First-principles data

Li5InSe4 in P21/m by r²SCAN -> magnetic moment 0.00 μB per atom
Cr1 O3 V1 in No. 161 by r2SCAN+U+rVV10 (remark: the magnetic order is undecided) -> magnetic moment 0.00 μB per atom
Tl2BaO2 in R-3m by r2SCAN+U+rVV10 -> magnetic moment 0.00 μB per atom
O7 Sn1 Ti3 in No. 11 by r²SCAN -> magnetic moment 0.00 μB per atom
Cr1 Se4 U1 in No. 11 by r2SCAN+rVV10 -> magnetic moment 0.00 μB per atom
LaIn3S6 in P21/m by r²SCAN -> magnetic moment 0.00 μB per atom
F4 Si1 in No. 217 by rev-vdW-DF2 -> magnetic moment 0.00 μB per atom
In5 Pd2 Sc4 in No. 10 by r²SCAN -> magnetic moment 0.00 μB per atom
As2 Ca2 Mg2 O1 in No. 139 by r2SCAN+rVV10 -> magnetic moment 0.00 μB per atom
Li4 Mn2 O10 Si3 in No. 15 by r2SCAN+U -> magnetic moment 0.00 μB per atom
B4 O7 Sn1 in No. 31 by r²SCAN -> magnetic moment 0.00 μB per atom
Hf2Al4C5 in P63mc by r²SCAN -> magnetic moment 0.00 μB per atom
B1 N3 Ti4 in No. 12 by r²SCAN -> magnetic moment 0.00 μB per atom
I4 Mg1 Pb1 in No. 10 by r2SCAN+rVV10 -> magnetic moment 0.00 μB per atom
In7 Rh5 in No. 107 by r²SCAN -> magnetic moment 0.00 μB per atom
Co6 Ge1 O42 Si11 Sr12 in No. 1 by r2SCAN+U -> magnetic moment 0.00 μB per atom
O10 Sr1 V4 in No. 2 by HSE06 (remark: the magnetic order is undecided) -> magnetic moment 0.13 μB per atom
KTl4Se2I in I4/mcm by r2SCAN+rVV10 -> magnetic moment 0.00 μB per atom
Mn1 Mo17 N36 in No. 8 by r²SCAN -> magnetic moment 0.02 μB per atom
Hf2 O6 W1 in No. 12 by r2SCAN+U+rVV10 -> magnetic moment 0.00 μB per atom
La2GaN in Cmcm by r²SCAN -> magnetic moment 0.00 μB per atom
Ba1 Pt2 S3 in No. 92 by HSE06 -> magnetic moment 0.00 μB per atom
Rh1 Ta8 in No. 139 by r²SCAN -> magnetic moment 0.00 μB per atom
Ba4Zr3TiO12 in Im-3m by r²SCAN -> magnetic moment 0.00 μB per atom